Calculated properties

crystal & case & functional & remark & stable defect charge from VBM to CBM of amorphous InGaZn$_{4}$O$_{7}$ [e] \\
\hline
interstitial H near the interface of amorphous Al2O3 on amorphous InGaZn4O7 & 1.2 Å into the amorphous InGaZn4O7 from interface 1, bonded to 1 O at charge +1, bonded to 1 In at charge -1 & HISS & one site in one model; shallow levels aren't counted; its depth differs with its charge & 1 \\
V_O near the a-HfO$_{2}$/a-InGaZn$_{4}$O$_{7}$ interface & a-InGaZn$_{4}$O$_{7}$ side, 0.1 Å from interface 2, local coordination 2 Hf + 1 Zn & DFT-r2SCAN & one site in one model; shallow levels aren't counted; a lower structure may be missing & 2 \\